{"compound": "zinc-blende ZnS", "space_group": "F-43m", "system": "C on Zn's site", "method": "HSE06 hybrid DFT", "d_min(C–S), q = +2 [Å]": 1.73, "off-centre displacement of the C atom at charge +2 [Å]": 0.67, "d_min(C–S), q = +1 [Å]": 1.78, "off-centre displacement of the C atom at charge +1 [Å]": 0.61, "d_min(C–S), q = 0 [Å]": 1.68, "off-centre displacement of the C atom at charge 0 [Å]": 1.72}
{"compound": "cubic Zn4SeS3", "space_group": "P-43m", "system": "C replacing Se (CSe), alloy with an ordered atomic arrangement", "method": "r2SCAN meta-GGA", "d_min(C–S), q = +4 [Å]": 1.68, "off-centre displacement of the C atom at charge +4 [Å]": 2.39, "d_min(C–S), q = +3 [Å]": 1.77, "off-centre displacement of the C atom at charge +3 [Å]": 2.32, "d_min(C–S), q = +2 [Å]": 1.71, "off-centre displacement of the C atom at charge +2 [Å]": 1.22}